{"compound": "FeNbLiSi", "space_group": "F-43m", "method": "r2SCAN meta-GGA", "net moment [μB per atom]": 0.00}
{"compound": "Ti8O15", "space_group": "C2/m", "method": "DFT (PBEsol)", "shear modulus [GPa]": 68, "Young's modulus [GPa]": 182}
{"compound": "GaHoO3", "space_group": "P63cm", "method": "r2SCAN meta-GGA", "energy of formation [eV per atom]": -3.04}
{"compound": "NbZrBa2O6", "space_group": "R3", "method": "r2SCAN meta-GGA", "shear modulus [GPa]": 45, "Young's modulus [GPa]": 121}